HSE06 hybrid DFT run on zirconium titanium nitride (ZrTiN) (C2/m) finished: computed band gap = 0.00 eV
HISS run on strontium telluride (SrTe₃) (P4̄2₁m) finished: computed band gap = 1.33 eV
PBEsol+DMFT run on IrCo₈ intermetallic (I4/mmm) finished: computed band gap = 0.00 eV
HSE06 hybrid DFT run on Ga₂PSb (I4̄2d) finished: computed band gap = 1.57 eV